tetragonal SrIrBN (P4/nmm, #129), point defect P_N, 1 in 8 by DFT (r2SCAN) -> lattice parameter a 3.819 Å, length of lattice vector c 8.134 Å, average distance from the dopant site to its nearest neighbor 1.901 Å, relative variation of the volume per atom 3.429 %
cubic RuPdP (F-43m, #216) by DFT (r2SCAN) -> lattice parameter a 5.561 Å, mass density 9.208 g/cm^3, mean NN distance 2.408 Å, minimum nearest-neighbour distance 2.408 Å
corundum-type diindium trisulfide, point defect Y_In, 1 in 12 by DFT (r2SCAN) -> lattice parameter a 6.625 Å, length of lattice vector c 17.82 Å, mean dopant-site bond length (CN = 6) 2.721 Å, relative variation of the volume per atom 1.226 %
orthorhombic Ga3AlN2P2 (Amm2, #38) by DFT (r2SCAN) -> lattice parameter a 3.505 Å, b-axis lattice constant 7.066 Å, length of lattice vector c 9.872 Å
rhombohedral Ag4CuS2 (R-3m, #166) by DFT (r2SCAN) -> lattice parameter a 4.520 Å, length of lattice vector c 21.67 Å, mass density 7.266 g/cm^3, mean NN distance 2.488 Å, minimum nearest-neighbour distance 2.252 Å
tetragonal Mn3Ge (I4/mmm, #139), point defect Ni_Mn (site 1 of 2), 1 in 24 by DFT-PBEsol -> lattice parameter a 3.665 Å, length of lattice vector c 6.979 Å, mean dopant-site bond length (CN = 12) 2.535 Å, relative variation of the volume per atom -0.465 %
orthorhombic Cd3ZnSe2Te2 (Amm2, #38), point defect As_Te, 1 in 8 by DFT (r2SCAN) -> lattice parameter a 4.326 Å, b-axis lattice constant 8.813 Å, length of lattice vector c 12.51 Å, mean dopant-site bond length (CN = 4) 2.551 Å, relative variation of the volume per atom -1.573 %
monoclinic HgZnSSe (Cm, #8) by DFT (r2SCAN) -> lattice parameter a 7.033 Å, b-axis lattice constant 4.061 Å, length of lattice vector c 20.52 Å
cubic Sc2AgGa (Fm-3m, #225), point defect Pb_Ga, 1 in 8 by DFT (r2SCAN) -> lattice parameter a 6.807 Å, mean dopant-site bond length (CN = 8) 3.037 Å, relative variation of the volume per atom 1.595 %
tetragonal CaNb23Au8 (I-4m2, #119) by DFT (r2SCAN) -> lattice parameter a 10.47 Å, length of lattice vector c 10.49 Å
tetragonal LaNiN (P42/mmc, #131) by DFT (r2SCAN) -> lattice parameter a 3.691 Å, length of lattice vector c 7.243 Å
monoclinic In2Ga2S3Se3 (Cm, #8) by r²SCAN+D3(BJ) -> lattice parameter a 6.594 Å, b-axis lattice constant 3.771 Å, length of lattice vector c 18.73 Å
D0a Cu3Al, point defect Ag_Cu (site 2 of 2), 1 in 24 by DFT (r2SCAN) -> lattice parameter a 4.211 Å, b-axis lattice constant 5.185 Å, length of lattice vector c 4.487 Å, mean dopant-site bond length (CN = 12) 2.644 Å, relative variation of the volume per atom 1.654 %
moganite (silicon(IV) oxide), point defect Yb_Si (site 2 of 2), 1 in 12 by DFT (r2SCAN) -> lattice parameter a 13.70 Å, b-axis lattice constant 5.126 Å, length of lattice vector c 8.825 Å, mean dopant-site bond length (CN = 4) 2.024 Å, relative variation of the volume per atom 7.428 %
hexagonal La2Pt3Sn (P63/mmc, #194) by DFT (r2SCAN) -> lattice parameter a 4.539 Å, length of lattice vector c 16.34 Å
monoclinic SrAuSbSe3 (P21/m, #11) by DFT (r2SCAN) -> lattice parameter a 8.313 Å, b-axis lattice constant 4.044 Å, length of lattice vector c 9.892 Å
rhombohedral In3Ga4P7 (R3m, #160), point defect Si_P (site 4 of 7), 4.76% Si by DFT (r2SCAN) -> lattice parameter a 3.995 Å, length of lattice vector c 68.80 Å, mean dopant-site bond length (CN = 4) 2.409 Å, relative variation of the volume per atom 0.328 %
W3MoC2 (P2/m) by DFT (r2SCAN) -> lattice parameter a 7.041 Å, b-axis lattice constant 3.017 Å, length of lattice vector c 7.062 Å
MnIr2Al3 (P4/mmm), Hg substituting for Al (8-fold site), 1 in 12 by DFT (r2SCAN) -> lattice parameter a 2.963 Å, length of lattice vector c 9.511 Å, mean dopant-site bond length (CN = 8) 2.711 Å, relative variation of the volume per atom 2.861 %
monoclinic La2AgZn (Pm, #6) by DFT-PBEsol -> lattice parameter a 3.741 Å, b-axis lattice constant 4.678 Å, length of lattice vector c 6.242 Å, mass density 7.190 g/cm^3, mean NN distance 2.986 Å, mean nearest-neighbour (NN) distance of lanthanum for a coordination number of 7 3.200 Å
orthorhombic dichlorodioxomolybdenum(VI) (Pmc21, #26) by r²SCAN+rVV10 -> lattice parameter a 7.896 Å, b-axis lattice constant 3.923 Å, length of lattice vector c 7.710 Å, mass density 2.765 g/cm^3, mean NN distance 1.949 Å, average interlayer distance d 7.896 Å [lab value: MoO2Cl2 (phase not stated): density 3.31 g/cm³ (290 K)]
NaAu3TiTe4 (P-43m) by DFT (r2SCAN) -> lattice parameter a 6.485 Å
monoclinic Cd3Zn3TeS3Se2 (Cm, #8) by DFT (r2SCAN) -> lattice parameter a 17.98 Å, b-axis lattice constant 4.130 Å, length of lattice vector c 8.273 Å
tetragonal HfZnAl2 (P4/mmm, #123) by DFT (r2SCAN) -> lattice parameter a 4.045 Å, length of lattice vector c 3.995 Å